At the r2SCAN+U level, SrCu3Mn4O12 (#204) (remark: the magnetic order is undecided) shows a maximum local magnetic moment of 2.62 Bohr magnetons, a net magnetization of 0.55 T, an absolute value of the spin polarization at E_F of 9 % and a min(E_non-FM) − E_FM of -51 meV per magnetic atom.
At the r2SCAN+U level, Ba2SrY2Cu2PtO10 (#12) shows a maximum local magnetic moment of 0.64 Bohr magnetons, a net magnetization of 0.00 T and a min(E_non-FM) − E_FM of -3 meV per magnetic atom.
At the r2SCAN+U level, Mg4VO5 (#166) shows a maximum local magnetic moment of 2.17 Bohr magnetons, a net magnetization of 0.00 T and a min(E_non-FM) − E_FM of -284 meV per magnetic atom.
According to r²SCAN, KAg3F6 (#65) has a maximum local magnetic moment of 0.45 Bohr magnetons, a net magnetization of 0.00 T and an absolute value of the spin polarization at E_F of 84 %.